clean amorphous HfO2, surface Hf atom (bonded to 5 O, and to Br of the adsorbate; 1.7 Å below the adsorbate-free surface's top heavy atom) beside reacted HBr (split into Br (on Hf) and H (on O)), 0.84 nm⁻² coverage
functional: PBEsol ΔSCF on r²SCAN+rVV10 geometries
remark: its lab check passed, but had no case like this; one small patch, and a learned potential made the glass; its calibration, in a metal, may not carry over; other products may be lower; less sure for a transition metal in a compound
Hf 4f7/2 core-level binding energy (CLBE, from the surface's pre-adsorption vacuum level, aligned to one measured peak): 21.68 eV

pristine Pt(111), Hf atom (bonded to 3 N and 5 C) of intact adsorbed HfCp(NMe2)3, 0.94 nm⁻² coverage
functional: RPBE ΔSCF on r²SCAN+rVV10 geometries
remark: its lab check passed, but had no case like this; its calibration, in a metal, may not carry over; less sure for a transition metal in a compound
binding energy of the Hf 4f7/2 photoemission line (zero at the Fermi level, calibrated using one measured line): 16.02 eV

pristine Ir(111), Hf atom (bonded to 4 N, and to 2 Ir of the surface) of intact adsorbed Hf(NEtMe)4, 0.63 nm⁻² coverage
functional: r²SCAN ΔSCF on r²SCAN+rVV10 geometries
remark: its lab check passed, but had no case like this; its calibration, in a metal, may not carry over; less sure for a transition metal in a compound
binding energy of the Hf 4f7/2 photoemission line (zero at the Fermi level, calibrated using one measured line): 15.21 eV

amorphous Al2O3 bearing 7.2 OH groups per square nanometer, Hf atom (bonded to 4 O, and to 2 O of the surface) of intact adsorbed Hf(OtBu)4, 0.45 nm⁻² coverage
functional: HSE06 ΔSCF on r²SCAN+rVV10 geometries
remark: its lab check passed, but had no case like this; one small patch, and a learned potential made the glass; the surface is metastable, as it has a lower form; partly dissociated, with a bond stretched by over 18%; its calibration, in a metal, may not carry over; a bond of the surface opens; less sure for a transition metal in a compound
Hf 4f7/2 core-level binding energy (CLBE, from the surface's pre-adsorption vacuum level, aligned to one measured peak): 21.60 eV

bare Pd(111), Hf atom (bonded to 4 Cl, and to 3 Pd of the surface) of intact adsorbed HfCl4, coverage 0.95 per nm²
functional: RPBE ΔSCF on r²SCAN+rVV10 geometries
remark: its lab check passed, but had no case like this; its calibration, in a metal, may not carry over; less sure for a transition metal in a compound
binding energy of the Hf 4f7/2 photoemission line (zero at the Fermi level, calibrated using one measured line): 15.59 eV

hydroxylated anatase TiO2(001), with 4.7 terminal OH per nm², Hf atom (bonded to 4 O, and to 2 O of the surface) of intact adsorbed Hf(OMe)4, coverage 0.78 per nm²
functional: HSE06 ΔSCF on r²SCAN+rVV10 geometries
remark: its lab check passed, but had no case like this; the real surface's full reconstruction is left out; its calibration, in a metal, may not carry over; less sure for a transition metal in a compound
Hf 4f7/2 core-level binding energy (CLBE, from the surface's pre-adsorption vacuum level, aligned to one measured peak): 22.32 eV

hydroxylated monoclinic ZrO2(-111) surface (4.5 bridging OH/nm²), Hf atom (in C10H10ClHf; bonded to Cl and 10 C, and to O of the surface) of reacted HfCp2Cl2 (split into C10H10ClHf (on O) and Cl (on Zr)), 0.75 nm⁻² coverage
functional: PBEsol ΔSCF on r²SCAN+rVV10 geometries
remark: its lab check passed, but had no case like this; its calibration, in a metal, may not carry over; other products may be lower; less sure for a transition metal in a compound
Hf 4f7/2 core-level binding energy (CLBE, from the surface's pre-adsorption vacuum level, aligned to one measured peak): 21.28 eV

bare α-quartz SiO2(0001), closed by siloxane bridges, Hf atom (in C9H24HfN3; bonded to 3 N, and to O of the surface) of the adsorbed product of the step Hf(NEtMe)4 → Hf(NEtMe)3* + NEtMe*, coverage 0.70 per nm²
functional: r²SCAN ΔSCF on r²SCAN+rVV10 geometries
remark: its lab check passed, but had no case like this; its calibration, in a metal, may not carry over; the product may have lower forms; less sure for a transition metal in a compound
Hf 4f7/2 core-level binding energy (CLBE, from the surface's pre-adsorption vacuum level, aligned to one measured peak): 20.67 eV

(10-10) surface of GaN with one NH2 group bound to each outermost gallium atom and one hydrogen atom to each outermost nitrogen atom, Hf atom (in C6H18HfN3; bonded to 3 N, and to 2 N of the surface) of the adsorbed product of the step N-H* + Hf(NMe2)4 → N-Hf(NMe2)3* + HNMe2, 1.01 nm⁻² coverage
functional: HSE06 ΔSCF on r²SCAN+rVV10 geometries
remark: its lab check passed, but had no case like this; its calibration, in a metal, may not carry over; the product may have lower forms; less sure for a transition metal in a compound
Hf 4f7/2 core-level binding energy (CLBE, from the surface's pre-adsorption vacuum level, aligned to one measured peak): 19.04 eV

Ru(0001)-(1×1)-H with H in all fcc hollows, Hf atom (in C16H41HfN4, which has no bond to the surface; bonded to 4 N) of reacted Hf(NEt2)4 (turned into C16H41HfN4 (with H from the slab, with no bond to the surface)), 0.63 nm⁻² coverage
functional: PBEsol ΔSCF on r²SCAN+rVV10 geometries
remark: its lab check passed, but had no case like this; its calibration, in a metal, may not carry over; other products may be lower; a charge-transfer final state, so the main line may lie higher; less sure for a transition metal in a compound
binding energy of the Hf 4f7/2 photoemission line (zero at the Fermi level, calibrated using one measured line): 15.74 eV